Calculated properties

Crystal	Space group	System	Method	Result
InGa2AlAs2P2	Pm	superlattice, 1/1 stacking	PBEsol	electron effective mass m* 0.08 m_e
Hf2NbWO8	P1	2 + 2 superlattice	PBE	density of electronic states g(E) within roughly 0.4 eV on either side of the Fermi level 0.327 states/eV per atom